At the BEEF-vdW level, CaSrCs2I6 [Fm-3m] shows a V/N of 52 A^3/atom.